According to ωB97M-V//ωB97X-D3(BJ), the gas-phase dissociation Si(allyl)(OMe)3 → Si(allyl)(OMe)2 + OCH3 (remark: not checked against measurements) has a bond dissociation energy (BDE) at 0 K of 5.02 eV.

According to ωB97M-V/SMD//B3LYP-D4, the third transition state in the aqueous cleavage of the Ge-Cl bond of Ge(OH)3-Cl by acid hydrolysis with H3O⁺ (3 further explicit waters, etchant at 1 mol/L, associative path; at this point: Ge-Cl breaks) has a Ge-Cl Wiberg bond order (bond to the leaving group) of 0.25, an IAO net charge q(Ge) of the central atom of 1.72 e and a q_IAO(leaving Cl) of -0.73 e.